Computed values

compound; space group; method; result
Ca2YPt7P3; I-4m2; r2SCAN; (ρλ)_max (worst transport axis) 82.3 ×10⁻¹⁶ Ω m²
NbSn3; Imm2; r2SCAN; (ρλ)_max (worst transport axis) 36.9 ×10⁻¹⁶ Ω m²
Mo2N; R-3m; r2SCAN; (ρλ)_max (worst transport axis) 13.2 ×10⁻¹⁶ Ω m²
MnPdCu4; C2/m; r2SCAN; "(ρλ)_max (worst transport axis) 12.4 ×10⁻¹⁶ Ω m²; charge-current spin polarization P_j 35 %"